| compound | space group | case | functional | remark | binding energy of the solute–vacancy pair (positive values mean binding) [eV] |
|---|---|---|---|---|---|
| RhSi | Pnma | Pd migration by the vacancy mechanism, on Si's site, paired with a vacancy of Si, axes b < a < c | RPBE on r2SCAN geometries | not checked against measurements | 0.42 |
| Ti | P6<sub>3</sub>/mmc | Rh diffusion by exchange with a vacancy, occupying the Ti lattice site, associated with a missing Ti atom | optB86b-vdW on r2SCAN geometries | not checked against measurements | 0.19 |
| Al<sub>2</sub>Au | Fm-3m | Nb diffusion by exchange with a vacancy, occupying the Al lattice site, associated with a missing Al atom | RPBE on r2SCAN geometries | not checked against measurements | 0.65 |
| TiSi<sub>2</sub> | Cmcm | Mn diffusion by exchange with a vacancy, on the Ti site, paired with a V_Ti, axes a < c < b | r2SCAN | not checked against measurements | 0.04 |
| AlOs | Pm-3m | Sn diffusion by exchange with a vacancy, occupying the Al lattice site, associated with a missing Al atom | PBEsol on r2SCAN geometries | not checked against measurements; in the lowest pair an atom of Os has filled the Al vacancy and left its own site empty | 0.50 |
| RuSi | Pm-3m | Re migration by the vacancy mechanism, on Si's site, paired with a vacancy of Si | RPBE on r2SCAN geometries | not checked against measurements; may not be converged with the cell's size | 0.30 |
| AlRh | Pm-3m | Ru diffusion by exchange with a vacancy, occupying the Rh lattice site, associated with a missing Rh atom | RPBE on r2SCAN geometries | not checked against measurements | -0.06 |
| WC | P-6m2 | Sb diffusion by exchange with a vacancy, occupying the C lattice site, associated with a missing C atom | RPBE on r2SCAN geometries | not checked against measurements | 0.25 |